{"compound": "B1 Cr1 Mo1", "space_group": "Pnma", "method": "r²SCAN", "ε_2^inter(3 eV)": 21, "ε_2^inter(5 eV)": 15}
{"compound": "Ni1 Pd3 Si4", "space_group": "P21/m", "method": "r²SCAN", "ε_2^inter(0.5 eV)": 36, "ε_2^inter(0.75 eV)": 20, "ε_2^inter(1 eV)": 17, "ε_2^inter(1.25 eV)": 14, "ε_2^inter(1.5 eV)": 14, "ε_2^inter(2 eV)": 18}
{"compound": "antimony arsenide", "space_group": "R-3m", "method": "r²SCAN+rVV10", "ε_2^inter(3 eV)": 28, "ε_2^inter(5 eV)": 6.0}
{"compound": "Ag1 Au1 Pd1 Sc1", "space_group": "I-4m2", "method": "r²SCAN", "ε_2^inter(3 eV)": 15, "ε_2^inter(5 eV)": 7.6}
{"compound": "In1 La2 N1 Y1", "space_group": "P4/mmm", "method": "r²SCAN+rVV10", "ε_2^inter(0.5 eV)": 2.5, "ε_2^inter(0.75 eV)": 8.9, "ε_2^inter(1 eV)": 20, "ε_2^inter(1.25 eV)": 24, "ε_2^inter(1.5 eV)": 36, "ε_2^inter(2 eV)": 16}
{"compound": "Rb3 S6 Y2 Zr1", "space_group": "C2/m", "method": "r²SCAN+rVV10", "ε_2^inter(0.5 eV)": 0.84, "ε_2^inter(0.75 eV)": 0.09, "ε_2^inter(1 eV)": 0.00, "ε_2^inter(1.25 eV)": 0.03, "ε_2^inter(1.5 eV)": 0.32, "ε_2^inter(2 eV)": 0.37}
{"compound": "Cu3 Ge4 La2 Pt1", "space_group": "P-4m2", "method": "r²SCAN", "ε_2^inter(0.5 eV)": 79, "ε_2^inter(0.75 eV)": 39, "ε_2^inter(1 eV)": 27, "ε_2^inter(1.25 eV)": 20, "ε_2^inter(1.5 eV)": 19, "ε_2^inter(2 eV)": 16}
{"compound": "S2 Se1 Ta1", "space_group": "Pnma", "method": "r²SCAN", "ε_2^inter(3 eV)": 5.5, "ε_2^inter(5 eV)": 9.5}
{"compound": "Cu2 In1 Th1", "space_group": "P63/mmc", "method": "r²SCAN", "ε_2^inter(3 eV)": 12, "ε_2^inter(5 eV)": 9.4}
{"compound": "Ge3 La2 Pd1 Rh4", "space_group": "P-4m2", "method": "r²SCAN", "ε_2^inter(3 eV)": 12, "ε_2^inter(5 eV)": 7.6}
{"compound": "Ni2AlSi3", "space_group": "C2221", "method": "r²SCAN", "ε_2^inter(3 eV)": 21, "ε_2^inter(5 eV)": 14}
{"compound": "La1 Pd2 Sn2", "space_group": "C2/m", "method": "r²SCAN", "ε_2^inter(0.5 eV)": 40, "ε_2^inter(0.75 eV)": 29, "ε_2^inter(1 eV)": 23, "ε_2^inter(1.25 eV)": 19, "ε_2^inter(1.5 eV)": 14, "ε_2^inter(2 eV)": 11}
{"compound": "Ag1 Au4 Zn2", "space_group": "I4/mmm", "method": "r²SCAN", "ε_2^inter(3 eV)": 7.4, "ε_2^inter(5 eV)": 4.2}
{"compound": "Ho2 Sb5", "space_group": "P21/m", "method": "r²SCAN+rVV10", "ε_2^inter(0.5 eV)": 41, "ε_2^inter(0.75 eV)": 38, "ε_2^inter(1 eV)": 34, "ε_2^inter(1.25 eV)": 33, "ε_2^inter(1.5 eV)": 28, "ε_2^inter(2 eV)": 24}
{"compound": "As1 Cr1 Mn1", "space_group": "F-43m", "method": "r²SCAN", "ε_2^inter(0.5 eV)": 43, "ε_2^inter(0.75 eV)": 12, "ε_2^inter(1 eV)": 7.6, "ε_2^inter(1.25 eV)": 7.9, "ε_2^inter(1.5 eV)": 8.3, "ε_2^inter(2 eV)": 9.6}
{"compound": "Au1 Mg8 Pt2", "space_group": "Immm", "method": "r²SCAN", "ε_2^inter(0.5 eV)": 139, "ε_2^inter(0.75 eV)": 58, "ε_2^inter(1 eV)": 35, "ε_2^inter(1.25 eV)": 22, "ε_2^inter(1.5 eV)": 14, "ε_2^inter(2 eV)": 8.8}
{"compound": "Fe1 Pd1 Pt2", "space_group": "P4/mmm", "method": "r²SCAN", "ε_2^inter(3 eV)": 13, "ε_2^inter(5 eV)": 5.5}
{"compound": "La1 Mg2 Ni2", "space_group": "I4/mmm", "method": "r²SCAN", "ε_2^inter(0.5 eV)": 112, "ε_2^inter(0.75 eV)": 48, "ε_2^inter(1 eV)": 22, "ε_2^inter(1.25 eV)": 23, "ε_2^inter(1.5 eV)": 25, "ε_2^inter(2 eV)": 20}
{"compound": "Al2 In1 Pd3 Y3", "space_group": "Amm2", "method": "r²SCAN", "ε_2^inter(0.5 eV)": 49, "ε_2^inter(0.75 eV)": 35, "ε_2^inter(1 eV)": 28, "ε_2^inter(1.25 eV)": 27, "ε_2^inter(1.5 eV)": 15, "ε_2^inter(2 eV)": 14}
{"compound": "Ge1 Mg1 Ru1", "space_group": "Pnma", "method": "r²SCAN", "ε_2^inter(0.5 eV)": 41, "ε_2^inter(0.75 eV)": 42, "ε_2^inter(1 eV)": 34, "ε_2^inter(1.25 eV)": 34, "ε_2^inter(1.5 eV)": 25, "ε_2^inter(2 eV)": 18}
{"compound": "Ba3 Ge4 Pd4", "space_group": "Immm", "method": "r²SCAN", "ε_2^inter(0.5 eV)": 37, "ε_2^inter(0.75 eV)": 26, "ε_2^inter(1 eV)": 37, "ε_2^inter(1.25 eV)": 28, "ε_2^inter(1.5 eV)": 18, "ε_2^inter(2 eV)": 8.7}
{"compound": "Ge2 Mg3 Pd1 Sc3", "space_group": "P-62m", "method": "r²SCAN", "ε_2^inter(0.5 eV)": 21, "ε_2^inter(0.75 eV)": 34, "ε_2^inter(1 eV)": 34, "ε_2^inter(1.25 eV)": 22, "ε_2^inter(1.5 eV)": 23, "ε_2^inter(2 eV)": 18}
{"compound": "Cs4 H6 Pt1", "space_group": "Im-3m", "method": "r²SCAN+rVV10", "ε_2^inter(0.5 eV)": 11, "ε_2^inter(0.75 eV)": 2.8, "ε_2^inter(1 eV)": 1.1, "ε_2^inter(1.25 eV)": 2.1, "ε_2^inter(1.5 eV)": 3.3, "ε_2^inter(2 eV)": 1.0}
{"compound": "Rh2 Si2 Zr1", "space_group": "I4/mmm", "method": "r²SCAN", "ε_2^inter(0.5 eV)": 29, "ε_2^inter(0.75 eV)": 25, "ε_2^inter(1 eV)": 25, "ε_2^inter(1.25 eV)": 23, "ε_2^inter(1.5 eV)": 23, "ε_2^inter(2 eV)": 20}